r2SCAN on r2SCAN+rVV10 geometries run on Mo(110)-(2×1) with 0.5 ML of O in threefold hollow sites, C atom (in C3H8N; bonded to 2 H, N and C) of reacted Hf(NEtMe)4 (split into C9H24HfN3 (on Mo and O) and C3H8N (on Mo)), adsorbed at an areal density of 0.55/nm² (remark: other products may be lower) finished: C Bader charge (ground state) = 0.30 e, C Bader charge (core-hole state, incl. hole charge) = -0.77 e, Bader electron gain ΔN of the adsorbate in response to core ionization (overestimates the transferred charge) = 0.49
r2SCAN+rVV10 with PBEsol's Born charges and ε∞ run on perovskite PbTiO3, (111) film at +2% biaxial strain, space group Cm, pseudocubic axes a ≤ b ≤ c, single domain at 0 K and fixed strain (remark: this method missed its lab check; the cell is polar, so this may be a frozen ferroelectric's response) finished: smallest principal component of the static permittivity tensor = 25.5, principal static dielectric constant ε2 (ε1 ≤ ε2 ≤ ε3) = 166, largest principal static dielectric constant = 375
DD-PBE0 on HSE06 geometries run on rutile GeO2 (P42/mnm), Mo on Ge's site, charge +1, spin 1/2, about D2h symmetry finished: sum of Ge atomic spin populations = 0.05 electrons, sum of Mo atomic spin populations = 0.82 electrons, sum of O atomic spin populations = 0.12 electrons
r2SCAN on r2SCAN+rVV10 geometries run on bare (110)-oriented surface of rutile-structured TiO2, Cl atom (in Cl3Ti; bonded to Ti, and to Ti of the surface; one of 2 alike) of the adsorbed product of the step TiCl4 → TiCl3* + Cl*, adsorbed at an areal density of 0.87/nm² (remark: the product may have lower forms) finished: Cl Bader charge (ground state) = -0.61 e, Cl Bader charge (core-hole state, incl. hole charge) = 0.04 e, Bader electron gain ΔN of the adsorbate in response to core ionization (overestimates the transferred charge) = 0.27